Calculated properties

HISS gives AuCu4 (space group I4/m) a density of states within about 0.2 eV of the Fermi energy of 0.211 states/eV per atom.
r²SCAN predicts that the (10-10) surface of Ca4RhAg3 (space group R-3m) (4.4 Å film) (remark: doubtful) has a density of states within about 0.2 eV of the Fermi energy of 0.542 states/eV per atom.
GGA-PBEsol predicts that Au$_6$GeBi$_2$ (space group P$\bar{3}$m1) has a density of states within about 0.2 eV of the Fermi energy of 0.337 states/eV per atom.
HSE06 gives the (11$\bar{2}$0) NbPtCu surface (space group P$\bar{6}$m2) (6.5 Å film) a density of states within about 0.2 eV of the Fermi energy of 0.589 states/eV per atom.
v2-sregTM predicts that YGa$_3$Al$_2$ (space group P$\bar{3}$m1) has a density of states within about 0.2 eV of the Fermi energy of 0.211 states/eV per atom.
MGGAC gives the (10$\bar{1}$0) Hf$_3$RhCo$_2$Al$_3$ surface (space group P$\bar{6}$2m) (5.9 Å film) (remark: doubtful) a density of states within about 0.2 eV of the Fermi energy of 0.780 states/eV per atom.
mBEEF predicts that the (110) HfTiTaPd surface (space group P4mm) (11.4 Å film) has a density of states within about 0.2 eV of the Fermi energy of 1.086 states/eV per atom.
HSE06 predicts that the (010) InGa$_3$AsSb$_3$ surface (space group Cm) (8.3 Å film) (remark: doubtful) has a density of states within about 0.2 eV of the Fermi energy of 0.259 states/eV per atom.
optB88-vdW predicts that the (101) Sc$_3$Ru$_2$Au surface (space group P4/mmm) (12.3 Å film) has a density of states within about 0.2 eV of the Fermi energy of 0.549 states/eV per atom.
HSE06 predicts that FeCoSn$_4$ (space group I422) has a density of states within about 0.2 eV of the Fermi energy of 0.294 states/eV per atom, a spin polarization ratio near the Fermi energy of -1.95 % and a maximum site-projected spin moment of 2.656 Bohr magnetons.
HSE06 gives V5Co (space group Cmmm) a density of states within about 0.2 eV of the Fermi energy of 0.579 states/eV per atom.
HSE06 predicts that the (0001) Fe$_4$CoGa$_2$ surface (space group R$\bar{3}$m) (17.4 Å film) has a density of states within about 0.2 eV of the Fermi energy of 0.360 states/eV per atom, a spin polarization ratio near the Fermi energy of -28.44 % and a maximum site-projected spin moment of 3.228 Bohr magnetons.
WC predicts that the (100) WAlO$_4$ surface (space group Cmmm) (12.7 Å film) has a density of states within about 0.2 eV of the Fermi energy of 0.131 states/eV per atom.
r2SCAN+SOC gives MgZr$_3$Pt$_2$PdIn$_2$ (space group Amm2) a density of states within about 0.2 eV of the Fermi energy of 0.403 states/eV per atom.
HSE06 predicts that the (110) Ag$_3$Cu surface (space group P4/mmm) (4.0 Å film) (remark: doubtful) has a density of states within about 0.2 eV of the Fermi energy of 0.225 states/eV per atom.
GGA-PBEsol gives the (110) AgCu$_2$GaS$_4$ surface (space group Pmn2$_1$) (9.7 Å film) a density of states within about 0.2 eV of the Fermi energy of 0.660 states/eV per atom.
r²SCAN predicts that the (100) V$_2$WCr$_3$ surface (space group Cmmm) (8.3 Å film) has a density of states within about 0.2 eV of the Fermi energy of 0.878 states/eV per atom.
r²SCAN gives the (101) RhSn$_2$ surface (space group I4/mcm) (10.6 Å film) a density of states within about 0.2 eV of the Fermi energy of 0.546 states/eV per atom.
HSE06 gives the (100) Ca$_3$Ag$_2$ surface (space group P4/mbm) (4.0 Å film) (remark: doubtful) a density of states within about 0.2 eV of the Fermi energy of 0.689 states/eV per atom.
HSE06 predicts that the (100) LaRuGe surface (space group P4/nmm) (17.2 Å film) has a density of states within about 0.2 eV of the Fermi energy of 0.557 states/eV per atom.
HISS predicts that Ag4Al (space group I4/m) has a density of states within about 0.2 eV of the Fermi energy of 0.232 states/eV per atom.
LDA predicts that the (001) Cr$_2$As surface (space group P4/nmm) (12.4 Å film) has a density of states within about 0.2 eV of the Fermi energy of 0.853 states/eV per atom, a spin polarization ratio near the Fermi energy of 5.46 % and a maximum site-projected spin moment of 1.622 Bohr magnetons.
HSE06 predicts that the (110) Ti$_3$TaRu$_2$ surface (space group P4/mmm) (4.3 Å film) has a density of states within about 0.2 eV of the Fermi energy of 0.679 states/eV per atom.
GGA-PBEsol predicts that the (10$\bar{1}$0) ScTi$_2$Zn$_6$ surface (space group P6/mmm) (12.7 Å film) has a density of states within about 0.2 eV of the Fermi energy of 0.992 states/eV per atom.
GGA-PBEsol predicts that a (010) slab of Co$_5$Pt$_6$Cu (about 11 Å thick ({110} on the underlying tetragonal axes), with Fe for the outermost Co) has a density of states within about 0.2 eV of the Fermi energy of 1.020 states/eV per atom, a spin polarization ratio near the Fermi energy of -59.10 % and a maximum site-projected spin moment of 3.221 Bohr magnetons.
HISS gives the (100) surface of Au5In2 (space group C2/c) (13.1 Å film) (remark: doubtful) a density of states within about 0.2 eV of the Fermi energy of 0.271 states/eV per atom.
GGA-PBEsol predicts that the (10$\bar{1}$0) Ti$_6$CoS$_2$ surface (space group P$\bar{6}$2m) (11.6 Å film) has a density of states within about 0.2 eV of the Fermi energy of 0.890 states/eV per atom, a spin polarization ratio near the Fermi energy of 2.56 % and a maximum site-projected spin moment of 0.440 Bohr magnetons.
optB88-vdW predicts that WRu$_2$Zn (space group P4/mmm) has a density of states within about 0.2 eV of the Fermi energy of 0.541 states/eV per atom and a Fermi velocity averaged over the Fermi surface of 3.818 10⁵ m/s.
BLYP predicts that RuIr$_2$Co (space group I4/mmm) has a density of states within about 0.2 eV of the Fermi energy of 1.259 states/eV per atom, a Fermi velocity averaged over the Fermi surface of 4.251 10⁵ m/s, a spin polarization ratio near the Fermi energy of 0.22 % and a maximum site-projected spin moment of 0.367 Bohr magnetons.
optB86b-vdW gives the (10$\bar{1}$0) TiCu$_2$ surface (space group P6/mmm) (10.9 Å film) a density of states within about 0.2 eV of the Fermi energy of 0.834 states/eV per atom.
MS-PBEl gives the (100) SrLaSi$_4$ surface (space group I$\bar{4}$m2) (8.7 Å film) a density of states within about 0.2 eV of the Fermi energy of 0.436 states/eV per atom.
GGA-PBEsol predicts that the (10$\bar{1}$0) Y$_3$Au$_5$ surface (space group P$\bar{6}$2m) (12.6 Å film) has a density of states within about 0.2 eV of the Fermi energy of 0.722 states/eV per atom.